Calculated properties

| Formula | Space group | Case | Functional | Remark | Result |
|---|---|---|---|---|---|
| SrZnO₂ | R3̄m | (101̄0)-plane biaxial strain: -2% | SevenNet-0 (machine-learned potential) | - | strain energy per atom 5.897 meV/atom; mean in-plane stress (negative in compression) -2.409 GPa |
| BeCdSe₂ | P4̄m2 | (001)-plane biaxial strain: -0.5% | r²SCAN+D3(BJ) | - | strain energy per atom 0.305 meV/atom; mean in-plane stress (negative in compression) -0.411 GPa |
| Zr₂N₂O | I4/mmm | (001)-plane biaxial strain: +1.6% | PBEsol | - | strain energy per atom 5.449 meV/atom; mean in-plane stress (negative in compression) 3.126 GPa |
| Sr₂Bi₂O₇ | Imma | (010)-plane biaxial strain: +1% | r²SCAN+D4 | - | strain energy per atom 1.864 meV/atom; mean in-plane stress (negative in compression) 1.968 GPa |
| Si₄C₃Ge | I4̄2m | +1% strain along the [110] axis, no transverse cell relaxation | PET-OMat-S (machine-learned potential) | - | strain energy per atom 1.261 meV/atom; uniaxial stress (tension positive) 3.200 GPa |
| HfZrS₃Se | Pm | [001] axis strained uniaxially by +2% | LDA | - | strain energy per atom 3.575 meV/atom; uniaxial stress (tension positive) 2.638 GPa |
| ZrP₂O₆F₂ | P3̄m1 | biaxially strained by +3% in the (0001) plane, cell otherwise fixed | rVV10 | - | strain energy per atom 16.25 meV/atom; mean in-plane stress (negative in compression) 5.948 GPa |
| InAl2NAs2 | P3m1 | -1.5% biaxial strain in the (0001) plane, other dimensions held | rMS-RPBEl | - | strain energy per atom 6.091 meV/atom; mean in-plane stress (negative in compression) -3.061 GPa |
| SrCO₃ | R3m | [0001] axis strained uniaxially by -1.5% | BEEF-vdW | - | strain energy per atom 0.604 meV/atom; uniaxial stress (tension positive) -0.628 GPa |
| CdLa₃O | Pm3̄m | [110] axis strained uniaxially by +1% | OFR2 | - | strain energy per atom 0.687 meV/atom; uniaxial stress (tension positive) 0.916 GPa |
| 3R-AgAlO₂ | - | (0001)-plane biaxial strain: +0.5% | PET-OMat-S+D3(BJ) (machine-learned potential) | - | strain energy per atom 0.617 meV/atom; mean in-plane stress (negative in compression) 1.760 GPa |
| MgCO3 | P321 | +2% uniaxial strain along [0001], other dimensions held | PBEsol | - | strain energy per atom 1.508 meV/atom; uniaxial stress (tension positive) 3.083 GPa |
| ZnCd₂Se₃ | P3m1 | -3% strain along the [0001] axis, no transverse cell relaxation | Stillinger-Weber (force field) | - | strain energy per atom 7.464 meV/atom; uniaxial stress (tension positive) -3.200 GPa |
| ScAuO2 | R-3m | +1% biaxial strain in the (0001) plane | SCAN+rVV10 | - | strain energy per atom 1.305 meV/atom; mean in-plane stress (negative in compression) 2.083 GPa |
| AtCl₃ | Cmc2₁ | [100]–[001] shear strain: +1.8% | r²SCAN+D3(BJ) | - | strain energy per atom 0.131 meV/atom; τ 0.076 GPa |
| GeSi₃ | P4̄m2 | [100]–[001] shear strain: +4.5% | GFN1-xTB (tight binding) | - | strain energy per atom 7.480 meV/atom; τ 2.348 GPa |
| B2S3 | Cmc21 | +1% uniaxial strain along [100] | r2SCAN | - | strain energy per atom 0.760 meV/atom; uniaxial stress (tension positive) 1.673 GPa |
| 1:2 ordered perovskite Ba₃CaTa₂O₉ | - | [11̄00]–[112̄0] shear strain: +4.5% | BEEF-vdW | - | strain energy per atom 7.234 meV/atom; τ 3.382 GPa |
| alpha-Sr₂VO₄ | - | (100)-plane biaxial strain: +1.6% | MACE-MPA-0 (machine-learned potential) | - | strain energy per atom 3.844 meV/atom; mean in-plane stress (negative in compression) 2.779 GPa |
| AgAlS2 | P3m1 | -2.4% biaxial strain in the (11-20) plane | PET-OMAD-S+D3(BJ) (machine-learned potential) | - | strain energy per atom 11.85 meV/atom; mean in-plane stress (negative in compression) -4.492 GPa |
| SnGe₃S₄ | Pm | (001)-plane biaxial strain: -1.2% | rVV10 | - | strain energy per atom 1.863 meV/atom; mean in-plane stress (negative in compression) -1.109 GPa |
| orthorhombic NiGe | Pnma | -2% biaxial strain in the (001) plane | PBEsol | doubtful | strain energy per atom 7.234 meV/atom |
| Al₃NPAs | Imm2 | biaxially strained by -3% in the (001) plane, cell otherwise fixed | PBEsol | - | strain energy per atom 25.33 meV/atom; mean in-plane stress (negative in compression) -8.440 GPa |
| Sn3Si4C3 | R3m | +2% biaxial strain in the (0001) plane | PET-OMat-S (machine-learned potential) | - | strain energy per atom 6.239 meV/atom; mean in-plane stress (negative in compression) 2.720 GPa |
| Cs₂SrPb₂Se₄ | C2/m | biaxially strained by -1.5% in the (001) plane, cell otherwise fixed | optPBE-vdW | - | strain energy per atom 2.785 meV/atom; mean in-plane stress (negative in compression) -0.775 GPa |
| La₂Zn₂PSbO₂ | P4mm | [100] axis strained uniaxially by +1.5% | LDA | - | strain energy per atom 1.758 meV/atom; uniaxial stress (tension positive) 1.959 GPa |
| Cd₄BeTe₅ | R3m | [0001] axis strained uniaxially by -1% | MACE-MPA-0 (machine-learned potential) | - | strain energy per atom 0.621 meV/atom; uniaxial stress (tension positive) -0.584 GPa |
| RbNaTeCl₆ | P312 | [11̄00] axis strained uniaxially by -1.2% | r2SCAN | - | strain energy per atom 0.134 meV/atom; uniaxial stress (tension positive) -0.106 GPa |
| Sn₃Si₂ | Imm2 | [010] axis strained uniaxially by +0.5% | SevenNet-l3i5 (machine-learned potential) | - | strain energy per atom 0.127 meV/atom; uniaxial stress (tension positive) 0.281 GPa |
| Ga2AlP3 | P3m1 | +1% biaxial strain in the (0001) plane | CHGNet 0.3.0 (machine-learned potential) | - | strain energy per atom 1.323 meV/atom; mean in-plane stress (negative in compression) 1.042 GPa |
| Be₃MgSeTe₃ | R3m | [0001] axis strained uniaxially by -2.4% | PET-OMat-S (machine-learned potential) | - | strain energy per atom 4.831 meV/atom; uniaxial stress (tension positive) -2.648 GPa |
| paramontroseite VO₂ | - | (001)-plane biaxial strain: -2% | MACE-MPA-0 (machine-learned potential) | - | strain energy per atom 6.943 meV/atom; mean in-plane stress (negative in compression) -3.148 GPa |